[r2SCAN+rVV10] antipolar orthorhombic (Pbca) HfO2 with N on 1.56% of the anion sites and H on 1.56% of the anion sites, stress-free, Hf32O62NH cell: effective CN of H = 2.8, average length of bonds to H = 2.157 Å